Simulation summary

Calculations on splitting of Ir(CH2CHCH2)3* into Ir(CH2CHCH2)2* and CH2CHCH2* on the (111) face of iridium with preadsorbed oxygen at 5.0 × 10¹⁴ cm⁻² (supercell area of 1.61 nm²) with harmonic transition-state theory on optB88-vdW//rev-vdW-DF2 (remark: the same calculation in rev-vdW-DF2 missed its lab check on clean surfaces' barriers; any barrier to entering the layer is left out; DFT didn't follow the whole path; may be too fast, as any rise to the separated fragments isn't counted) yield a log10 of the reaction probability per collision from the gas (300 °C, if the layer doesn't block it) of 0.0. With harmonic transition-state theory on RPBE//rev-vdW-DF2, we obtain for the reaction Ru(CH2CHCHCH2)(PhEt)* → Ru(CH2CHCCH2)(PhEt)* + H* on Ru(10-15) precovered with 11.8 H per nm² (1.69 nm² cell, PhEt: ethylbenzene) (remark: may be too fast, as any rise to the separated fragments isn't counted) a log10 of the reaction probability per collision from the gas (300 °C, if the layer doesn't block it) of -12.1. Calculations on the reaction Rh(acac)(cod)* → Rh(cyclo[CCH2CH2CHCHCH2CH2CH])(acac)* + H* on Rh(211) precovered with 7.9 NH per nm² (1.78 nm² cell, acac: acetylacetonate, cod: 1,5-cyclooctadiene) with harmonic transition-state theory on r2SCAN+rVV10//rev-vdW-DF2 (remark: the same calculation in rev-vdW-DF2 missed its lab check on clean surfaces' barriers; the surface itself rearranges; the layer rearranges into a higher form than its reference, and a lower one may exist; any barrier to entering the layer is left out; the slab's lower magnetic state isn't used; may be too fast, as any rise to the separated fragments isn't counted) yield a log10 of the reaction probability per collision from the gas (300 °C, if the layer doesn't block it) of -0.3. Calculations on the reaction (CH3)2NNH2* → CH3N(CH2)NH2* + H* on Mo(110) precovered with 10.7 CO per nm² (1.12 nm² cell) with harmonic transition-state theory on rev-vdW-DF2 (remark: this method missed its lab check on clean surfaces' barriers; the barrier may be too high, as the path starts above the reactants' lowest state; any barrier to entering the layer is left out; may be too fast, as any rise to the separated fragments isn't counted; further bonds break past the saddle) yield a log10 of the reaction probability per collision from the gas (300 °C, if the layer doesn't block it) of -4.5. Calculations on the surface reaction Si3H8(a) → SiH3SiH2(a) + SiH3(a) on Si-terminated Mo3Si(110) with I preadsorbed at 5.9 atoms nm⁻² (supercell area of 1.35 nm²) with harmonic transition-state theory on rev-vdW-DF2 (remark: this method missed its lab check on clean surfaces' barriers; the layer rearranges into a higher form than its reference, and a lower one may exist; no saddle, and the path may rise further) yield a log10 of the reaction probability per collision from the gas (300 °C, if the layer doesn't block it) of -17.3. Calculations on SiH3N(CH3)2* → SiH2N(CH3)2* + H* on Cl-precovered Co/Si-terminated CoSi(100) (8.5 Cl/nm²) (supercell area of 1.17 nm²) with harmonic transition-state theory on optB88-vdW//rev-vdW-DF2 (remark: the same calculation in rev-vdW-DF2 missed its lab check on clean surfaces' barriers; the surface itself rearranges; the layer rearranges into a higher form than its reference, and a lower one may exist; any barrier to entering the layer is left out; may be too fast, as any rise to the separated fragments isn't counted) yield a log10 of the reaction probability per collision from the gas (300 °C, if the layer doesn't block it) of -8.8. Calculations on the reaction SiHCl3* → SiHCl2* + Cl* on Si-terminated NiSi2(111) precovered with 5.2 CH2CHCH2 per nm² (1.15 nm² cell) with harmonic transition-state theory on optB88-vdW//rev-vdW-DF2 (remark: the same calculation in rev-vdW-DF2 missed its lab check on clean surfaces' barriers; the layer has a lower arrangement that the search missed; the surface itself rearranges; the search may have missed a lower arrangement of the layer; the barrier may be too low, as DFT didn't follow the whole path) yield a log10 of the reaction probability per collision from the gas (300 °C, if the layer doesn't block it) of -16.8. With harmonic transition-state theory on RPBE//rev-vdW-DF2, we obtain for dissociation of adsorbed TiI4 into TiI3* and I* on Si-terminated TiSi2(111) (C54 structure) bearing 5.9 I atoms per nm² (supercell area of 1.36 nm²) (remark: the layer has a lower arrangement that the search missed; the surface itself rearranges; only an estimate, as no saddle converged; may be too fast, as any rise to the separated fragments isn't counted) a log10 of the reaction probability per collision from the gas (300 °C, if the layer doesn't block it) of -48.7.